First-principles data

adsorbate-free cubic-phase TaN(100) with structural distortion, surface Ta atom (bonded to H and 5 N; 0.5 Å below the adsorbate-free surface's top heavy atom) beside reacted HF (split into F (on Ta) and H (on Ta)), surface concentration Γ = 0.65 nm⁻² / r2SCAN+rVV10 (remark: the thin slab distorts; the surface is metastable, as it has a lower form; other products may be lower) / Ta-H bond distance: 1.78 angstrom / shortest Ta–N bond: 2.14 angstrom / length of the longest tantalum–nitrogen bond: 2.36 angstrom